DFT results

With MACE-MPA-0 (machine-learned potential), we obtain for MgPtPdGe [#47] a lowest Γ-point phonon frequency excluding acoustic modes (imaginary reported as negative) of 36.52 cm-1.
With BEEF-vdW, we obtain for LaInGa [#156] a DOS within ~0.2 eV of E_F of 0.539 states/eV per atom and an avg. Fermi velocity v_F of 4.393 10⁵ m/s.
Calculations on chalcopyrite CdSnP2 [I-42d] (+6.75% shear strain between [001] and [100]) with HSE06 yield an average nearest-neighbor distance of 2.522 Å, a smallest first-neighbour distance of cadmium of 2.567 Å and a maximum first-shell bond length around cadmium of 2.601 Å.
With PBEsol, we obtain for TiIrGeSi [#65] a lowest Γ-point phonon frequency excluding acoustic modes (imaginary reported as negative) of 46.08 cm-1.
Calculations on Zr2As [P-62m] with BEEF-vdW yield an average volume per atom of 20.1 Å3/atom.
Calculations on Ba2CaSrTaNbO9 [#156] with PBEsol yield a highest Γ-point phonon frequency of the simulation cell of 840.7 cm-1.
With MS1, we obtain for Ba2CaSbBr2Cl [#123] a formation energy per atom of -1.93 eV per atom.
With HSE06, we obtain for AgY2Sc [#123] an average volume per atom of 27.0 Å3/atom.
Calculations on Rb2NaIrCl6 [#87] with PET-MAD-S 1.6 (machine-learned potential) yield a C44 of 12.85 GPa, a Poisson's ratio (Hill) of 0.253, a longitudinal acoustic velocity (polycrystalline average) of 3.570 km s⁻¹, an aggregate shear-wave velocity V_S of 2.052 km s⁻¹ and a Θ_D (elastic) of 229.0 K.
With PBEsol+DMFT, we obtain for NiSiP [#216] a largest local d moment surviving at long times in the paramagnet of 0.044 μB, a maximum instantaneous local moment of a d shell of 0.989 μB and a mass enhancement factor of 1.073.
Calculations on CsLiH2 [#160] with PBEsol+D4 yield a direction-averaged hole mass m_h (harmonic mean) of 0.812 m_0.
Calculations on GaAl2As2Sb [Pm] with HSE06 yield a calculated electronic band gap of 1.41 eV.